Task: estimate the PET-OMat-S (machine-learned potential) result for neutral V(C) (next to 6 W) in Ti₂W₂C₃ in R3m, no. 160 (28-atom simulation cell, with respect to the elemental phases).
Answer: energy of formation -0.37 eV

Q: What does TPSS give for neutral V(Ir) (site 2 of 3) in Ir₃RhAl₆ in P3m1, no. 156 (calculated in a cell of 30 atoms)?
A: The electronic density of states near the Fermi level (within about 0.4 eV) is 0.445 states/eV per atom.

Task: estimate the vdW-DF-cx result for W(Mo) in double perovskite Ba₂CoMoO₆ (site fraction 1/4) (remark: doubtful: it includes the strain energy of another functional's geometry).
Answer: substitutional energy -0.79 eV

Task: estimate the HSE06 hybrid DFT result for Mg(Si) in TaSi₂ in P3₂12, no. 153 (site fraction 1/18).
Answer: electronic density of states near the Fermi level (within about 0.4 eV) 0.227 states/eV per atom

Q: What does DFT (PBEsol) give for As(S) (site 2 of 2) in ScIn₃S₆ in R3, no. 146 (site fraction 1/18) (remark: doubtful)?
A: The total magnetization of the cell is 0.111 Bohr magnetons and the max. atomic spin moment ms is 0.046 Bohr magnetons.

Q: What does HSEsol give for the (100) face of Ag₃BrI₂ in Imm2, no. 44 (11.3 Å thick layer)?
A: The IP is 6.63 eV.

Task: estimate the DFT (PBEsol) result for neutral V(Pd) in Pd₂AuBi₄ in R3̄m, no. 166 (calculated in a cell of 28 atoms).
Answer: electronic density of states near the Fermi level (within about 0.4 eV) 0.441 states/eV per atom

Q: What does DFT (PBEsol) give for P(Ru) in RuO₂ in P4₂/mnm, no. 136 (site fraction 1/8)?
A: The electronic density of states near the Fermi level (within about 0.4 eV) is 0.635 states/eV per atom.